{"formula": "gallium(III) antimonide", "xc": "optB88-vdW", "hardness (Vickers, empirical estimate) [GPa]": 4.191, "longitudinal sound velocity vl (polycrystalline) [km/s]": 3.933, "isotropic aggregate VS [km/s]": 2.282, "Debye characteristic temperature from elastic data [K]": 243.1, "expt.": "Knoop hardness 448 kgf/mm², or 4.39 GPa (zincblende, 300 K), longitudinal speed of sound 4.3 km/s, transverse speed of sound 2.52 km/s, Debye temperature 265 K (bulk value)"}